C4Hf5O in R-3m, lattice parameters set to Ti5C4O values by r²SCAN+D3(BJ) => electronic density of states near the Fermi level (within about 0.2 eV) 0.223 states/eV per atom
CoSn4 in Ccce by v2-sregTM => calculated energy band gap 0.00 eV
D024 Pt3Ti in P63/mmc by DFT-LDA => calculated energy band gap 0.00 eV
AlAu6La2 in P-3m1, uniaxial strain ∥ [0001]: +1.6% by r²SCAN+rVV10+SOC => electronic density of states near the Fermi level (within about 0.2 eV) 0.431 states/eV per atom
SnTi3 in Cmcm, (001) biaxial strain, ε∥ = -4.5%, ε⊥ = 0 by AM05 => electronic density of states near the Fermi level (within about 0.2 eV) 0.862 states/eV per atom, strain energy Es 75.45 meV/atom, direction-averaged in-plane stress σip (positive for tension) -16.66 GPa
C3GeSi10 in R3m by DFT (PBEsol) => enthalpy of formation 0.35 eV per atom
AlFTe in P-1 by rev-vdW-DF2 => average volume per atom 22.8 Å³ per atom
wurtzite GaP in P63mc, 4 GPa by DFT-LDA => directionally averaged hole effective mass (harmonic mean) 0.271 m_0 [experimental value: GaP (sphalerite, F-43m) at ambient pressure: hole mass 0.67 m_e]
In3Y3Zn2 in P-62m by HISS (remark: doubtful: it relaxed to a cell whose proportions differ from the given one's by over 8%) => average volume per atom 24.2 Å³ per atom
S3Se4Zn7 in Imm2, ε_biax = +1% in the (001) plane by DFT (PBEsol) => average volume per atom 21.2 Å³ per atom
As2In3Sb in P-3m1, uniaxial strain ∥ [0001]: -1.2% by DFT (PBEsol) => average volume per atom 24.2 Å³ per atom
LaLuO3 in R-3c by DFT (PBEsol) => average volume per atom 14.5 Å³ per atom